[BEEF-vdW] W2TiSiC4 (P3m1): volume per atom = 12 Å^3/atom
[DFT (PBEsol)] Ca3VO4 (Cmmm) (remark: not the ground state): net magnetization = 0.4 μB per atom
[hybrid DFT (HSE06)] AgAuCd2Ga2Te6 (P1): calculated bandgap = 0.4 eV
[DFT (r2SCAN)] ZrSnO4 (Cmmm): E − E(I-4m2) = -44.68 meV per atom
[SOGGA] Co2Ir2Sb4TeSe3 (P1) (remark: doubtful): hole effective mass m_h* harmonically averaged over directions = 0.313 m_0
[DFT (PBEsol)] In2Ga3As2Sb3 (R3m), -0.5% biaxial strain parallel to (10-10): energy relative to the unstrained structure = 0.363 meV per atom, average of the two in-plane principal stresses (tension taken as positive) = -0.460 GPa
[DFT (PBEsol)] ferroelectric orthorhombic ZrO2: E − E(P21/c) = 17.61 meV per atom
[DFT (PBEsol)] Ge5Si (I-4m2), +1.6% biaxial strain in (001), no Poisson relaxation: energy relative to the unstrained structure = 5.805 meV per atom, average of the two in-plane principal stresses (tension taken as positive) = 2.520 GPa
[DFT (PBEsol)] ZrAl2Si (I4/mmm): ρ(300 K) = 26 μΩ·cm
[r2SCAN0] ordered ZnS0.25Te0.75 (P3m1): calculated bandgap = 2.3 eV
[DFT (r2SCAN)] Si2CSn (Fmm2): volume per atom = 19 Å^3/atom
[hybrid DFT (HSE06)] YCO (C2/m): calculated direct band gap = 4.492 eV